Computed values

We ran r²SCAN+rVV10 on wurtzite Al$_{0.67}$Sc$_{0.33}$N with germanium substituted on 6.25% of cation sites and a compensating cation-vacancy concentration of 2.08% of cation sites (stress-free, Al$_{28}$Sc$_{16}$Ge$_3$N$_{48}$ SQS supercell, one configuration, monodomain) and found that its clamped-ion piezoelectric constant e33 is -0.51 C/m², its internal-strain part of the piezoelectric constant e33 is 3.03 C/m² and its clamped-ion elastic constant C33 is 369 GPa.